hybrid DFT (HSE06) predicts that the Ge_Al–O_N pair in 2H-AlN (charge +1, spin 1/2, about Cs symmetry, nucleus: Al with 1 O at 1.83 Å and 3 N at 1.86 to 1.89 Å, 3.29 Å from the atom with the most spin, mean of 2 alike) (remark: this charge is never the stable one; the isotropic part lacks core polarization) has an isotropic component of the aluminum-27 hyperfine interaction of -4.68 MHz and an axial part b of the aluminum-27 hyperfine interaction (A∥ = A_iso + 2b) of 0.74 MHz. hybrid DFT (HSE06) gives the N_O–Si_Al pair in theta-Al₂O₃ in C2/m (charge +1, spin 1/2, on the Al site with 4 O at a mean 1.77 Å and the O site with 3 Al at a mean 1.79 Å, about C1 symmetry, nucleus: Al with 5 O at 1.87 to 2.00 Å and 1 N at 1.97 Å, 1.97 Å from the atom with the most spin) (remark: the isotropic part lacks core polarization) an isotropic component of the aluminum-27 hyperfine interaction of -22.6 MHz and an axial part b of the aluminum-27 hyperfine interaction (A∥ = A_iso + 2b) of 0.67 MHz.